{"compound": "amorphous InGaZnO_x (In/Ga/Zn molar ratio 1/4/1)", "system": "Zn atom (neighbours O at 1.92, 1.94, 2.03 and 2.40 Å; nearest metal Ga at 2.94 Å; 2.0 Å from the defect) at an O vacancy (charge +1; the missing O was bonded to 1 In, 2 Ga and 1 Zn; nearest metals Ga at 1.7 Å, Zn at 2.0 Å, Ga at 2.3 Å, In at 2.4 Å and Ga at 3.5 Å)", "method": "DFT (r2SCAN)", "remark": "a learned potential made the glass; this form is never the stable one in HSE06", "net s spin on the atom (in its PAW sphere) [electrons]": 0.017, "net p spin on the atom (in its PAW sphere) [electrons]": 0.032, "net d spin on the atom (in its PAW sphere) [electrons]": 0.016}
{"compound": "scandium-doped ZrO₂ in the polar Pca2_1 phase, Sc on 6.25% of cation sites with compensating V_O on 1.56% of O sites", "system": "epitaxial constraint: polar phase (001), biaxial strain -3%, orientation of lowest energy for this phase, 1 SQS, Zr₃₀Sc₂O₆₃", "method": "HSE06 on r²SCAN+rVV10 geometries", "remark": "not checked against measurements", "highest filled level relative to the polar Pca21 film's (aligned at the anions) [eV]": -0.16, "lowest empty level relative to the polar Pca21 film's (aligned at the anions) [eV]": -0.09}
{"compound": "hexagonal SiC (4H, P6₃mc) with 1.0×10²¹ Al atoms/cm³ occupying 2.08% of the C positions", "system": "periodic neutral impurity centers of 3m symmetry, hexagonal site with a first shell of 4 Si, pristine r2SCAN lattice vectors, non-SOC calculation", "method": "HSE06 on r²SCAN geometries", "remark": "not checked against measurements; another form is close in energy, and other methods may prefer it", "shift on doping of the lowest level into which the conduction band edge splits (minority spin) [eV]": -0.111, "spectral weight of the lowest level into which the conduction band edge splits (minority spin) [%]": 28, "shift on doping of the second-lowest level into which the conduction band edge splits (minority spin) [eV]": 0.039, "spectral weight of the second-lowest level into which the conduction band edge splits (minority spin) [%]": 66}
{"compound": "Mo interstitial in a-Ta₂O₅", "system": "q = +4, average of the lowest-energy sites of the cells", "method": "DFT (r2SCAN)", "remark": "this method missed its lab check; a learned potential made the glass", "distance from Mo to its nearest atom [Å]": 1.88}
{"compound": "substitutional Ti on an In site with added H near the amorphous HfO₂/amorphous In₂O₃ interface", "system": "distance from interface 1 into the amorphous In₂O₃: 3.0 Å", "method": "hybrid DFT (HSE06)", "remark": "one site in one model; shallow levels aren't counted", "stable charge with the Fermi level at the VBM of amorphous In2O3 [e]": 4, "stable charge with the Fermi level at the CBM of amorphous In2O3 [e]": 2}
{"compound": "amorphous HfO2 with 6.7 OH per nm²", "system": "reaction Hf(NMe2)4 → HfC8H24N4(H)* (in which the surface's O-H bond parts, with what it took from the surface in brackets; Hf(NMe2)4 = tetrakis(dimethylamido)hafnium) at a full inhibitor layer of 2,2,6,6-tetramethyl-3,5-heptanedione (enol) (bound by Hthd + OH* → C11H19O2* + H2O; 1.7 per nm²), 1.19 nm² cell, gas at 10 Pa", "method": "transition-state theory on HSE06-D3(BJ)//r²SCAN+rVV10", "remark": "not checked against measurements; one patch of a glass that a learned potential made; the product can fall back, so it assumes a further step that takes 1 s; with estimated vibrations", "log10 of the net rate per site in s⁻¹, ignoring competing reactions (150 °C)": -18.0, "log10 of the net rate per site in s⁻¹, ignoring competing reactions (250 °C)": -17.5, "log10 of the net rate per site in s⁻¹, ignoring competing reactions (350 °C)": -18.1}
{"compound": "gas-phase reaction Pt(acac)2 + H2 → PtH(acac) + Hacac", "system": "acac: acetylacetonato", "method": "CCSD(T)//PBE0-D3(BJ)", "remark": "not checked against measurements", "reaction enthalpy at 298 K [kJ/mol]": 175.2}
{"compound": "(10-10)-oriented wurtzite ZnO with 3.0 HBr/nm² adsorbed on a previously adsorbate-free surface", "system": "removal of one surface atom as ZnBr2(g), 1.34 nm² surface cell", "method": "HSE06//r²SCAN+rVV10", "remark": "not checked against measurements; an upper bound", "removal energy (at the easiest site found, with any ligands taken from the surface) [eV]": 3.21}
{"compound": "non-crystalline In-Ga oxide of metal composition In:Ga = 3:1", "system": "In atom (bonded to 5 O; 3.87 Å from the defect) at interstitial H (charge -1; as a hydroxyl; nearest metals In at 2.7 Å, In at 2.7 Å, In at 2.7 Å, In at 2.8 Å and In at 2.9 Å)", "method": "DFT (r2SCAN)", "remark": "not checked against measurements; a learned potential made the glass; it may ionize in a larger cell; metals trap two of the electrons, and in HSE06 such forms are almost never as stable as charge +1; without the cell's charged background, about 0.2 eV higher per unit of positive charge; with the core hole its sign may differ", "initial-state In 1s binding-energy shift (relative to its element's mean in the defect-free film) [eV]": 0.28, "initial-state In 1s binding-energy shift (relative to the same atom without the defect) [eV]": 0.07}
{"compound": "Σ11 (113) symmetric tilt grain boundary about the [1-10] axis in fluorite CoSi₂, with Si substituting for Co", "system": "GB solute coverage = 2.13 atoms nm⁻²", "method": "DFT (r2SCAN)", "remark": "the solute's site lies off the boundary plane", "shortest Si-Si distance [Å]": 2.29, "shortest Si-Co distance [Å]": 2.31, "Bader charge of the Si solute [e]": -0.08, "expansion normal to the boundary, relative to the clean one [Å]": 0.23}
{"compound": "BN (boron nitride)", "space_group": "F-43m", "system": "molybdenum substituting for boron", "method": "DFT (r2SCAN)", "distance from the Mo atom to its nearest neighbour, N (charge +2) [Å]": 1.82, "displacement of the Mo atom from the lattice site (charge +2) [Å]": 0.04, "distance from the Mo atom to its nearest neighbour, N (charge 0) [Å]": 1.84, "displacement of the Mo atom from the lattice site (charge 0) [Å]": 0.15, "distance from the Mo atom to its nearest neighbour, N (charge -1) [Å]": 1.87, "displacement of the Mo atom from the lattice site (charge -1) [Å]": 0.17}
{"compound": "non-crystalline Ga-Zn oxide of metal composition Ga:Zn = 1:5", "system": "Zn atom (neighbours O at 1.93, 1.97 and 2.03 Å; nearest metal Zn at 2.80 Å; 1.5 Å from the defect) with the most spin in its sphere at an O vacancy (charge +1; the missing O was bonded to 4 Zn; nearest metals Zn at 1.5 Å, Zn at 2.0 Å, Zn at 2.0 Å, Zn at 2.9 Å and Zn at 3.5 Å)", "method": "LAK on r²SCAN geometries", "remark": "not checked against measurements; a learned potential made the glass; the isotropic part lacks core polarization; this form is never the stable one in HSE06", "isotropic ⁶⁷Zn hyperfine coupling [MHz]": 130, "principal ⁶⁷Zn hyperfine value (smallest in size) [MHz]": 118, "principal ⁶⁷Zn hyperfine value (middle in size) [MHz]": 124, "principal ⁶⁷Zn hyperfine value (largest in size) [MHz]": 148}
{"compound": "CH₃Cl/RhAl(110) with mixed Al/Rh termination", "method": "rev-vdW-DF2", "remark": "this method missed its lab check on binding energies", "harmonic free energy of adsorption at 10 Pa (200 °C) [eV]": 0.61, "harmonic free energy of adsorption at 10 Pa (300 °C) [eV]": 0.83, "harmonic free energy of adsorption at 10 Pa (400 °C) [eV]": 1.04}
{"compound": "the reaction CNH* → NH* + C* on Ni-terminated δ-Ni2Si(100) (axes b < a < c)", "method": "RPBE//rev-vdW-DF2", "remark": "not checked against measurements", "reaction energy (each species adsorbed separately) [eV]": 0.92}
{"compound": "gas-phase dissociation Rh(hfac)(cod) → Rh(cod) + hfac", "system": "cod: 1,5-cyclooctadiene, hfac: hexafluoroacetylacetonato", "method": "r²SCAN-D4//ωB97X-D3(BJ)", "remark": "not checked against measurements", "bond dissociation energy at 0 K [eV]": 4.84}
{"compound": "tetragonal (P42/nmc) ZrO2 with Ti on 6.25% of the cation sites", "system": "clamped to the polar phase's (111) plane at +1% biaxial strain, in its own lowest orientation, one quasi-random Zr30Ti2O64 cell", "method": "r²SCAN+rVV10", "remark": "this method missed its lab check", "energy relative to the polar Pca21 film [meV per formula unit]": 15.2}